DFT results

Zr3Pd4P4 in Immm by r2SCAN → colour CIELAB (L*) 75, colour CIELAB (a*) 2, colour CIELAB (b*) -1, colour CIELAB (C*) 2
Au4ICl3 in Cmm2 by HSE06 → computed band gap 2.5 eV
TbNiB4 in I4/mmm by r2SCAN → states at the Fermi level 0.28 per eV per atom
Ag2PdPt3S8 in P2/m by r2SCAN → formation energy -0.4 eV/atom